Crystal, System, Theory, Remark, Transition level above valence band of 4H-SiC (+1/-1) [eV]
near-interface H interstitial in nitrided SiO2/4H-SiC on the polar faces, "0.2 Å into the amorphous SiO2 from interface 2, the C face, (000-1), of 4H-SiC against nitrided SiO2, bonded to 1 N at charge +1, bonded to 1 C at charge -1", HISS, one site in one model; includes a wider rearrangement of the stack; its rebonding leaves an atom further out short of a bond; the same calculation in HSE06 missed its lab check, 1.91